Calculations on MgAg₂SnS₄ (magnesium silver tin sulfide) [I4̄2m, no. 121] with PBEsol yield a hole mass (harmonic mean over directions) of 0.269 m_e, a shear modulus (Hill average) of 15.00 GPa, a Young's modulus (Hill average) of 41.57 GPa, an elastic constant C11 of 70.79 GPa and an elastic constant C12 of 56.15 GPa. Calculations on MgCdZn₂SeS₃ [Cm, no. 8] with r2SCAN+D3(BJ)-ATM yield a hole mass (harmonic mean over directions) of 0.477 m_e and an energy of mixing from MgCdZn2Se4 and MgCdZn2S4 in the I-42m structure of 4.165 meV/atom. With r2SCAN+rVV10, we obtain for Pb₄AtI₇ [Cm, no. 8] a hole mass (harmonic mean over directions) of 0.877 m_e, a highest zone-centre vibration of the computed cell of 125.3 cm⁻¹ and an energy of mixing from PbAt2 and PbI2 in the P63mc structure of 0.262 meV/atom. With PBEsol, we obtain for RbInBr₃ (rubidium indium bromide) [Imm2, no. 44] (remark: doubtful) a hole mass (harmonic mean over directions) of 1.486 m_e. With vdW-DF3-opt1, we obtain for Cs₂CaCd₂S₄ (cesium calcium cadmium sulfide) [C2/m, no. 12] a hole mass (harmonic mean over directions) of 0.807 m_e. Calculations on ZrSi5N8 [R-3m] with AM05 yield a hole mass (harmonic mean over directions) of 0.638 m_e. With PBEsol, we obtain for MgCdSi₂P₄ [I4̄, no. 82] a hole mass (harmonic mean over directions) of 0.343 m_e, a shear modulus (Hill average) of 36.23 GPa, a Young's modulus (Hill average) of 94.36 GPa, a highest zone-centre vibration of the computed cell of 477.3 cm⁻¹, an energy of mixing from CdSiP2 and MgSiP2 in the I-42d structure of -1.632 meV/atom and a Poisson's ratio (Hill average) of 0.302. Calculations on Sr₃ZnO₄ (strontium zinc oxide) [I4̄2m, no. 121] with PBEsol yield a hole mass (harmonic mean over directions) of 3.898 m_e. With r2SCAN+D3(BJ)-ATM, we obtain for Y₂SiMoO₈ [I4̄, no. 82] (remark: doubtful) a hole mass (harmonic mean over directions) of 4.076 m_e. With r2SCAN, we obtain for NaAgGa₂S₂Te₂ [C2, no. 5] a hole mass (harmonic mean over directions) of 0.384 m_e. With LAK, we obtain for In4Al2AsPSb4 [C2] a hole mass (harmonic mean over directions) of 0.134 m_e. Calculations on NaSrSb [F-43m] with r2SCAN (remark: doubtful) yield a hole mass (harmonic mean over directions) of 3.299 m_e. With r2SCAN+D3(BJ)-ATM, we obtain for CsAuCl6 [R-3] (remark: doubtful) a hole mass (harmonic mean over directions) of 4.630 m_e. With r2SCAN, we obtain for KYSSe [R3m, no. 160] a hole mass (harmonic mean over directions) of 0.556 m_e. Calculations on ScGaAl₂N₄ (scandium gallium aluminum nitride) [P4̄2m, no. 111] with SCAN+rVV10 yield a hole mass (harmonic mean over directions) of 2.265 m_e. Calculations on Li₂NaInI₄ (lithium sodium indium iodide) [P2/m, no. 10] with MVS yield a hole mass (harmonic mean over directions) of 0.851 m_e.